DFT results

reaction Ir(C2H4)2(acac)* → Ir(CH3C(O)CC(CH3)O)(C2H4)2* + H* on Ir(111) precovered with 7.4 O per nm², 1.61 nm² cell, acac: acetylacetonate by r2SCAN+rVV10//rev-vdW-DF2 (remark: the same calculation in rev-vdW-DF2 missed its lab check on clean surfaces' barriers) => ETS − EIS, with the adsorbed reactant as initial state 1.48 eV, transition-state energy relative to the gas-phase reactant -0.81 eV
reaction Cu(dmap)2* → Cu(CH3N(CH3)CH2CH(CH2)O)(dmap)* + H* on Al-terminated θ-CuAl2(001) precovered with 21.9 Cu per nm², 1.83 nm² cell, dmap: 1-dimethylamino-2-propoxide by r2SCAN+rVV10//rev-vdW-DF2 (remark: the same calculation in rev-vdW-DF2 missed its lab check on clean surfaces' barriers; the surface itself rearranges; a bond is so stretched that an adsorbate may be little more than its pieces; the layer has a lower arrangement that the search missed; the layer is metastable) => ETS − EIS, with the adsorbed reactant as initial state 1.73 eV
the reaction Ru(CH2CHCHCH2)(PhEt)* → Ru(CH2CHCCH2)(PhEt)* + H* on Ru(10-15) precovered with 5.9 NH per nm², 1.69 nm² cell, PhEt: ethylbenzene by rev-vdW-DF2 (remark: this method missed its lab check on clean surfaces' barriers; the layer rearranges into a higher form than its reference, and a lower one may exist; the search may have missed a lower arrangement of the layer) => ETS − EIS, with the adsorbed reactant as initial state 1.67 eV, transition-state energy relative to the gas-phase reactant -1.20 eV
splitting of surface-bound NH3 into surface-bound NH2 and H on the molybdenum (321) surface already carrying 2.4 cyclopentadienyl ligands per square nanometer, surface cell area 1.67 nm² by optB88-vdW//rev-vdW-DF2 (remark: the same calculation in rev-vdW-DF2 missed its lab check on clean surfaces' barriers; the layer has a lower arrangement that the search missed) => ETS − EIS, with the adsorbed reactant as initial state 0.75 eV
reaction Al(EtCp)(CH3)2* → Al(CH3)2* + (EtCp)* on Al-terminated RuAl(100) by RPBE//rev-vdW-DF2 (remark: an adsorbate's ring lies on the surface, and has nearly left its metal) => ETS − EIS, with the adsorbed reactant as initial state 0.46 eV
NH* → H* + N* on Rh(100) by r2SCAN+rVV10//rev-vdW-DF2 (remark: the same calculation in rev-vdW-DF2 missed its lab check) => ETS − EIS, with the adsorbed reactant as initial state 1.46 eV
SiH2I2(ads) → SiHI2(ads) + H(ads) on Si-terminated NbSi2(10-12), CH3-precovered at 7.8 nm⁻², surface cell area 1.53 nm² by r2SCAN+rVV10//rev-vdW-DF2 (remark: the same calculation in rev-vdW-DF2 missed its lab check on clean surfaces' barriers; the surface itself rearranges; an adsorbed state may be short-lived; it may split as it lands; the layer rearranges into a higher form than its reference, and a lower one may exist; may include a further rebuilding of the surface) => ETS − EIS, with the adsorbed reactant as initial state 1.19 eV
reaction HfCp2Cl2* → HfCpCl2* + (Cp)* on Si-terminated HfSi(210) (axes b < c < a) by rev-vdW-DF2 (remark: this method missed its lab check; DFT didn't follow the whole path) => ETS − EIS, with the adsorbed reactant as initial state 0.90 eV, transition-state energy relative to the gas-phase reactant -1.05 eV
reaction CoCp(CO)2* → CoCp(CO)* + CO* on Si-terminated CoSi2(111) precovered with 3.4 (Cp) per nm², surface cell area 1.49 nm² by RPBE//rev-vdW-DF2 (remark: the barrier may be far too high, as the path may not begin at the reactant's lowest pose; the layer rearranges into a higher form than its reference, and a lower one may exist; the search may have missed a lower arrangement of the layer; the reactant is unbound in this method, so this means little) => ETS − EIS, with the adsorbed reactant as initial state 2.58 eV
conversion of the ring species cyclo[C(CH2)CHCHCHCH]* to cyclo[C(CH)CHCHCHCH]* with release of H* onto Hf/N-terminated HfN(100) by RPBE//rev-vdW-DF2 => ETS − EIS, with the adsorbed reactant as initial state 1.81 eV, transition-state energy relative to the gas-phase reactant -0.19 eV
NiAl(100) surface reaction AlH3(N(CH3)3) → AlH3 + N(CH3)3 (Al termination, all species adsorbed) by rev-vdW-DF2 (remark: this method missed its lab check) => ETS − EIS, with the adsorbed reactant as initial state 1.04 eV, transition-state energy relative to the gas-phase reactant -1.75 eV
C54-TiSi2(111) surface step SiH3Cl(a) → SiH2Cl(a) + H(a) (Si-terminated, 4.4 CH3CH(CH3)O/nm² preadsorbed), surface cell area 1.36 nm² by RPBE//rev-vdW-DF2 (remark: the surface itself rearranges; the layer rearranges into a lower form than its reference; an adsorbed state may be short-lived; the layer has a lower arrangement that the search missed; counts from the reactant's rearranged layer; the top may be too high, as its layer is in a higher form than the reactant's; the search may have missed a lower arrangement of the layer) => ETS − EIS, with the adsorbed reactant as initial state 1.54 eV
reaction SiH3N(CH3)2* → N(CH3)2* + SiH3* on Si-terminated tetragonal MoSi2(112) precovered with 4.0 N(CH3)2 per nm², surface cell area 1.24 nm² by r2SCAN+rVV10//rev-vdW-DF2 (remark: the same calculation in rev-vdW-DF2 missed its lab check on clean surfaces' barriers; the surface itself rearranges; DFT didn't follow the whole path) => ETS − EIS, with the adsorbed reactant as initial state 1.55 eV, transition-state energy relative to the gas-phase reactant 1.15 eV
dissociation of adsorbed CH2CH(CH2)NC(CH2)NC(CH2)CH2 into adsorbed CH2C(CH2)NC(CH2)N and CH2CHCH2 on Ni/Si-terminated NiSi(010) (lattice parameters b < a < c) by r2SCAN+rVV10//rev-vdW-DF2 (remark: the same calculation in rev-vdW-DF2 missed its lab check) => ETS − EIS, with the adsorbed reactant as initial state 1.01 eV